gaseous TiF2Cl, name: chlorodifluorotitanium by ωB97M-V//ωB97X-D3(BJ) -> Ti 3d component of the MO emptied upon vertical ionization 76 %, Ti 4s component of the MO emptied upon vertical ionization 13 %, share of the vertical-ionization hole orbital not accounted for by the isolated atoms' occupied shells 6 %, rms radius of the hole orbital for vertical ionization 1.1 Å
NH₂/NH-terminated amorphous Si₃N₄ (4.3 NH₂/nm², 4.3 NH/nm²), reaction C2F3O2* + H2 → CF3COOH + H* at a full inhibitor layer of CF3COOH (bound by CF3COOH + NH2* → C2O2F3* + NH3; 3.4 per nm²), simulation cell cross-section 1.16 nm² by optB88-vdW//r2SCAN+rVV10 (remark: r2SCAN+rVV10 missed its lab check on layers' densities and losses; its edge-sharing tetrahedra may be unusually reactive; one patch of a glass that a learned potential made; the slab has a lower form) -> E_a from the adsorbed state 2.00 eV, transition-state level, with the zero of energy at the separated reactants 1.85 eV, reaction energy with the products still adsorbed, referenced to the separated reactants 0.22 eV, ΔE_r for non-interacting reactants going to non-interacting products 1.16 eV, energy required to desorb the gaseous product 0.94 eV
gaseous CH2SH, name: sulfanylmethyl radical by ωB97M-V without VV10//ωB97X-D3(BJ) (remark: not checked against measurements) -> orientationally averaged static electronic polarizability 5.49 Å^3
bixbyite indium(III) oxide, S substituting for O, total magnetization (μB): 0 for q = +6, 1 for q = +5 by HISS (remark: it has rearranged away from the named sites; the same atoms are lower as another defect; one charge is never the lowest (negative U); an unsure charge correction; this method missed its lab check) -> (+6/+5) transition level above the valence band 2.13 eV, (+6/+5) transition level below the conduction band 1.42 eV
TiN (100), bare, MoOF4 adsorbed, 1.16 nm² surface unit cell, gas-phase pressure of 10 Pa by transition-state theory on optB88-vdW//r2SCAN+rVV10 (remark: not checked against measurements) -> log10 of the fractional coverage of physisorbed or chemisorbed intact molecules in equilibrium with the gas at 250 °C, not counting reactions 0.0
the product complex of the gas-phase ligand exchange Nb((CH3)3CN)(N(CH3)2)3 + AlCl3 → Nb((CH3)3CN)(N(CH3)2)2Cl + Al(N(CH3)2)Cl2, singlet by ωB97X-D3(BJ) -> Nb–N separation for the bond that undergoes scission in the reaction 2.30 Å, Mayer bond order (MBO) of the Nb–N bond cleaved during the reaction 0.45, Al–Cl separation for the bond that undergoes scission in the reaction 4.77 Å, Mayer bond order (MBO) of the Al–Cl bond cleaved during the reaction 0.00, niobium–chlorine distance for the bond that the reaction forms 2.39 Å, Mayer bond order (MBO) of the Nb–Cl bond created during the reaction 0.96
gas-phase ion-pair dissociation e⁻ + CoF(CO)₃ → Co(CO)₃⁺ + F⁻ + e⁻ by r2SCAN-D4//ωB97X-D3(BJ) (remark: not checked against measurements; a ground state's spin is unsure) -> thermodynamic threshold energy at 0 K 8.66 eV
tetragonal germania, Ni substituting for Ge, charge-state-specific ground-state geometry by HSE06 hybrid DFT (remark: the supercell may bias an open shell's anisotropy; not checked against measurements) -> dΔE_f/dε for (001) in-plane biaxial strain (positive in tension), q = -1, ε_F = 0 at the VBM -88 meV/%, strain coefficient of the formation energy for uniaxial stress along [100], tension positive, charge state q = -1, E_F = VBM -24 meV/%
SiOCH, modeled as methylated amorphous SiO₂ with 2.8 Si-CH₃ and 1.4 OH per nm², (benzene)(1,3-cyclohexadiene)ruthenium adsorbed on a full inhibitor layer of (dimethylamino)trimethylsilane (bound by SiMe3(NMe2) + H* → SiC3H9* + C2H7N; 0.7 per nm²), simulation cell cross-section 1.45 nm² by transition-state theory on r2SCAN+rVV10 (remark: not checked against measurements; one patch of a glass that a learned potential made; the slab may have a lower form; with estimated vibrations) -> E_a(molecular desorption, 250 °C) in the Arrhenius rate law 0.52 eV, log10 of the frequency factor for molecular desorption in s⁻¹ at 250 °C 17.9, log10(k_des/s⁻¹) for molecular desorption at 150 °C 11.7, log10(k_des/s⁻¹) for molecular desorption at 250 °C 12.9
amorphous In-Ga oxide (In:Ga = 1:1), nearest metal to an H on metal at an O vacancy holding one H (charge +1) by LAK on r2SCAN geometries (remark: such values missed their lab check; a learned potential made the glass; some sites include a lasting rearrangement of the glass) -> absolute ⁷¹Ga C_Q (mean of 8 sites where that metal is Ga) 16.1 MHz, magnitude of the weakest ⁷¹Ga NMR quadrupolar coupling C_Q among 8 such Ga sites 7.0 MHz, max abs(C_Q) of ⁷¹Ga for 8 sites with Ga as that atom 26.3 MHz, SD (1σ) of absolute ⁷¹Ga C_Q values (8 Ga sites) 6.1 MHz, size of the quadrupole coupling C_Q of ⁷¹Ga (mean over the 4 sites where it's bonded to 3 O and 1 H) 16.8 MHz, size of the quadrupole coupling C_Q of ⁷¹Ga (mean over the 4 sites where it's bonded to 4 O and 1 H) 15.3 MHz
gaseous AlMe2(OPh), name: dimethyl(phenoxo)aluminium by binary-encounter-Bethe (BEB) theory on Hartree-Fock orbitals with an ωB97M-V threshold (remark: not checked against measurements) -> electron-impact total ionization cross section (TICS) at 10 eV 0.526 Å², electron-impact total ionization cross section (TICS) at 12 eV 1.41 Å², electron-impact total ionization cross section (TICS) at 15 eV 3.32 Å², electron-impact total ionization cross section (TICS) at 20 eV 8.07 Å², electron-impact total ionization cross section (TICS) at 30 eV 15.1 Å², electron-impact total ionization cross section (TICS) at 50 eV 21.0 Å²
polar orthorhombic (Pca21) ZrO₂ with La on 6.25% of the cation sites and Nb on 6.25% of the cation sites, 0 GPa, Zr₂₈La₂Nb₂O₆₄ quasirandom supercell, single configuration by r2SCAN+rVV10 -> direction-averaged clamped-strain static permittivity 27.7, static dielectric constant for E ∥ a (long axis), clamped cell 23.1, ε_22^S (static) 29.8, polar-axis (c) static dielectric constant, strain-clamped 30.2
OCCHCO/Ru(10-11) by optB88-vdW//rev-vdW-DF2 (remark: the same calculation in rev-vdW-DF2 missed its lab check) -> E_f [H₂O(g)/CH₄(g)/H₂(g) reference] 2.63 eV
amorphous In-Ga-Zn oxide (In:Ga:Zn = 1:3:2), O atom (bonded to 2 Ga and 1 Zn at 1.85 to 2.06 Å), defect-free, quenched sample 4 by r2SCAN with semicore states (remark: such values missed their lab check; a learned potential made the glass) -> ¹⁷O quadrupole coupling constant (C_Q) -4.45 MHz
Mo [Im-3m], Sc on Mo's site by r2SCAN + defect scattering theory -> specific residual resistivity (dilute limit) 1.77 μΩ cm per at.%
the gas-phase dissociative ionization e⁻ + AlMe2(NEt2) → AlMe2 + NEt2⁺ (rearranged) + 2 e⁻ by r2SCAN-D4//ωB97X-D3(BJ) (remark: not checked against measurements) -> thermodynamic threshold energy at 0 K 8.98 eV